Simulation summary

We ran r2SCAN on a (211)-oriented surface of HoPd2Si in Pnma and found that its surface energy is 1.47 J/m2.
When WNi3P12 in R-3 is calculated with r2SCAN, the formation energy is -0.25 eV/atom.